Calculated properties

Crystal	Symmetry	System	Functional	E_ad (intact H₂, r2SCAN) [eV]
TiNb2C2	C2/c	(10-1) surface	r²SCAN	-0.22
Y₄Ga₂O	P2₁/m, monoclinic	(101̄) facet	r²SCAN	-0.18
kesterite CZGS	I4̄, tetragonal	(100) facet	r²SCAN	-0.23
SrCa₂Ti₂O₇	Cmc2₁, orthorhombic	(100) facet	r²SCAN	-0.11
Al2GeS	I-42d	(110) surface	r²SCAN	-0.06
MgZn4Se5	P3m1	(11-20) surface	r²SCAN	-0.13
rock-salt yttrium monosulfide	-	(100) facet	r²SCAN	-0.12
Nb₃O	R3̄c, rhombohedral	(101̄4) facet	r²SCAN	-0.42
Sc₆Mg₂O	P3̄m1, trigonal	(101̄0) facet	r²SCAN	-0.17
SrRu₃O₉	P2₁/m, monoclinic	(021) facet	r²SCAN	-0.13